Formula & Space group & Theory & Result \\
\hline
La3Pt2P4 & C2/m & r2SCAN & bare intraband plasma frequency ħω_p 2.80 eV; minimum unscreened ħω_p over polarizations 2.39 eV; lowest bulk plasmon energy 14.91 eV; solar absorptance at zero transmittance 51 %; visible transmittance T_vis at a film thickness of 10 nm 33 %; width of the photon-energy range with hyperbolic dispersion 0.00 eV \\
Cs2Ce3S6 & C2/m & r2SCAN+rVV10 & N(EF) 1.26 per eV per atom \\
orthorhombic Al₄GeS₇ & #31 & r2SCAN & energy above hull (E_hull) 56 meV/atom; cohesive energy 4.27 eV per atom; D_calc 2.34 g cm⁻³ \\
tetragonal ordered Li₃Mg₀.₂Cd₀.₈ & #123 & r2SCAN & Li–Cd nearest-neighbor distance 2.93 Å; minimum Li–Li interatomic distance 2.94 Å; Li–Mg nearest-neighbor distance 3.02 Å \\
orthorhombic vanadium iridium boride VIrB₃ & #63 & r2SCAN & average net Bader charge per V atom 1.34 e; average net Bader charge per Ir atom -0.29 e; average net Bader charge per B atom -0.35 e \\
tetragonal Mg-Pd-Pt compound Mg₅PdPt₄ & #123 & r2SCAN & Fermi-level DOS projected onto Pd 4d orbitals (per eV per Pd atom) 0.087; Fermi-level DOS projected onto Pt 5d orbitals (per eV per Pt atom) 0.092 \\
monoclinic C₆H₁₅N₃O₇ & #15 & r2SCAN+rVV10 shifted to the HSE06 gap & refractive index for 589 nm light polarised at an angle of 23° to the a-axis 1.50; 589 nm refractive index for polarization 46° off the c-axis 1.63; refractive index n along [010] at λ = 589 nm 1.66 \\
monoclinic C₁₄H₈N₂ & #15 & r2SCAN+rVV10 & effective mass of electrons 5.00 m_0 \\